We ran MACE-MPA-0+D3(BJ) (machine-learned potential) on Mg6SeTe5 [Cm, No. 8] and found that its G_VRH is 12.35 GPa, its Young's modulus E in the Hill approximation is 33.70 GPa and its maximum phonon frequency at Γ (simulation cell) is 280.1 cm⁻¹.
When MoNiSi [F-43m, No. 216] is calculated with BLYP, the density of states within about 0.2 eV of the Fermi energy is 1.122 states/eV per atom, the average Fermi velocity is 1.997 10⁵ m/s, the spin polarisation in the vicinity of the Fermi level is 16.34 % and the maximum atom-resolved spin moment is 0.939 μB.
We ran PBE on the InGaPSb(11-20) surface [R3m, No. 160] (6.4 Å thick film) and found that its electron affinity χ is 4.65 eV.
When the (11-20) surface of SiPb [P63mc] (4.4 Å film) is calculated with LDA, the electron affinity χ is 4.52 eV.